[r²SCAN] LaSc2Ga2 (space group I4/mmm), Zr_Sc, substituted fraction x = 1/10: density of electronic states g(E) within roughly 0.4 eV on either side of the Fermi level = 0.905 states/eV per atom
[HSE06] α-FeSi2, Na_Fe, 25% Na doping: density of electronic states g(E) within roughly 0.4 eV on either side of the Fermi level = 0.127 states/eV per atom, spin polarization near the Fermi level = 96.61 %, total spin moment per cell = 2.995 μ_B, largest on-site spin moment = 1.450 μ_B
[r²SCAN] Hf2Ga2Al (space group P4/mbm), Ti substituting for Hf, 1 in 16: density of electronic states g(E) within roughly 0.4 eV on either side of the Fermi level = 0.432 states/eV per atom
[mBEEF] BaPt2As2 (space group I4/mmm), Ge_As, substituted fraction x = 1/10: density of electronic states g(E) within roughly 0.4 eV on either side of the Fermi level = 0.436 states/eV per atom
[HSE06] SrPd4In (space group F-43m), K substituting for Sr, 25% K (remark: doubtful): density of electronic states g(E) within roughly 0.4 eV on either side of the Fermi level = 0.356 states/eV per atom
[PBEsol] Ti2Pt3Zn2 (space group R-3m), Al substituting for Zn, 1 in 8: density of electronic states g(E) within roughly 0.4 eV on either side of the Fermi level = 0.584 states/eV per atom
[r²SCAN] HfIr2Zn (space group Fm-3m), Li_Zn, substituted fraction x = 1/8 (remark: doubtful): density of electronic states g(E) within roughly 0.4 eV on either side of the Fermi level = 0.171 states/eV per atom
[r²SCAN] La3GeSe2 (space group C2/m), Sb_Ge, substituted fraction x = 1/5: density of electronic states g(E) within roughly 0.4 eV on either side of the Fermi level = 0.383 states/eV per atom
[PBEsol] Zr3Rh2PdAlIn2 (space group Amm2): density of electronic states g(E) within roughly 0.4 eV on either side of the Fermi level = 0.507 states/eV per atom
[r2SCAN+rVV10] MgPd2Ag (space group P4/mmm) (remark: doubtful: the average over energy may be far from the value at the Fermi level itself, and can even change the other way): density of electronic states g(E) within roughly 0.4 eV on either side of the Fermi level = 0.321 states/eV per atom
[LDA] HfCrN (space group P4/nmm), Ni substituting for Cr, 1 in 8 (remark: doubtful): density of electronic states g(E) within roughly 0.4 eV on either side of the Fermi level = 0.562 states/eV per atom, spin polarization near the Fermi level = -3.25 %, total spin moment per cell = 1.24 μ_B, largest on-site spin moment = 0.680 μ_B
[r²SCAN] Chevrel-phase YMo6S8 (space group R-3), neutral S vacancy (next to 4 Mo), 30-atom cell: density of electronic states g(E) within roughly 0.4 eV on either side of the Fermi level = 0.362 states/eV per atom
[AM05] Ni7AgB4 (space group Imma), middle pair: density of electronic states g(E) within roughly 0.4 eV on either side of the Fermi level = 0.598 states/eV per atom
[PBEsol] AgSbTe2 (space group P-3m1), neutral Ag_Sb (site 1 of 2), 36-atom supercell: density of electronic states g(E) within roughly 0.4 eV on either side of the Fermi level = 0.454 states/eV per atom
[r²SCAN] Ta2WRu9 (space group P4/mmm), neutral Va_Ta, 48-atom supercell: density of electronic states g(E) within roughly 0.4 eV on either side of the Fermi level = 1.054 states/eV per atom
[LDA] Ba2SrCa (space group F-43m), neutral Ba_Sr, 32-atom supercell: density of electronic states g(E) within roughly 0.4 eV on either side of the Fermi level = 1.253 states/eV per atom
[r²SCAN] Ti3Te (space group Pm-3n), neutral Te-on-Ti antisite, 32-atom cell: density of electronic states g(E) within roughly 0.4 eV on either side of the Fermi level = 1.071 states/eV per atom
[r2SCAN+SOC] RuPt8 (space group I4/mmm), Rh_Pt (next to 10 Pt and 2 Ru), substituted fraction x = 1/24: density of electronic states g(E) within roughly 0.4 eV on either side of the Fermi level = 1.386 states/eV per atom
[HSE06] EuMg2Sb2 (space group P-3m1): density of electronic states g(E) within roughly 0.4 eV on either side of the Fermi level = 0.003 states/eV per atom, largest on-site spin moment = 6.998 μ_B
[LDA] Ca3IrSn3 (space group P-1), neutral Va_Ca (8-fold site), 28-atom supercell: density of electronic states g(E) within roughly 0.4 eV on either side of the Fermi level = 0.504 states/eV per atom
[r²SCAN] AgMnSnSe4 (space group Imma), neutral Va_Se (next to 1 Ag, 1 Mn and 2 Sn), 28-atom supercell: density of electronic states g(E) within roughly 0.4 eV on either side of the Fermi level = 0.316 states/eV per atom, spin polarization near the Fermi level = 42.23 %, total spin moment per cell = 13.94 μ_B, largest on-site spin moment = 3.979 μ_B
[OFR2] V3GaC2 (space group P63/mmc), Sn substituting for Ga, 1 in 8: density of electronic states g(E) within roughly 0.4 eV on either side of the Fermi level = 0.582 states/eV per atom
[r²SCAN] Sn3Ge4 (space group P-1): density of electronic states g(E) within roughly 0.4 eV on either side of the Fermi level = 0.053 states/eV per atom
[BLYP+SOC] 1T-TaS2 (space group P-3m1), Cr_Ta, substituted fraction x = 1/9: density of electronic states g(E) within roughly 0.4 eV on either side of the Fermi level = 0.455 states/eV per atom, total spin moment per cell = 2.286 μ_B, largest on-site spin moment = 2.351 μ_B, max. abs. orbital moment on a single atom = 0.004 μ_B
[PBEsol] Mg3PtPd2 (space group P4/mmm), Li_Pd, 12.5% Li doping: density of electronic states g(E) within roughly 0.4 eV on either side of the Fermi level = 0.308 states/eV per atom
[PBEsol] Sr3PtIn3Sn2 (space group P31m), neutral Va_In, 27-atom supercell: density of electronic states g(E) within roughly 0.4 eV on either side of the Fermi level = 0.499 states/eV per atom
[PBEsol] SnGe6 (space group R-3m): density of electronic states g(E) within roughly 0.4 eV on either side of the Fermi level = 0.072 states/eV per atom
[HSE06] Mg3Ru3Ga2B (space group P-62m), neutral B_Ru, 27-atom supercell: density of electronic states g(E) within roughly 0.4 eV on either side of the Fermi level = 0.231 states/eV per atom
[r²SCAN] CrRu2Sn (space group R-3m), vanadium-on-Cr substitution, substituted fraction x = 1/8 (remark: doubtful: the average over energy may be far from the value at the Fermi level itself, and can even change the other way): density of electronic states g(E) within roughly 0.4 eV on either side of the Fermi level = 0.492 states/eV per atom
[vdW-DF3-opt1] Sc8As3Te4S (space group R-3m): density of electronic states g(E) within roughly 0.4 eV on either side of the Fermi level = 0.495 states/eV per atom
[LDA] V9Zn2Si16 (space group P1), two dopants in close proximity: density of electronic states g(E) within roughly 0.4 eV on either side of the Fermi level = 0.469 states/eV per atom
[HSE06] Sc2Ag3Ga2 (space group C2/m): density of electronic states g(E) within roughly 0.4 eV on either side of the Fermi level = 0.439 states/eV per atom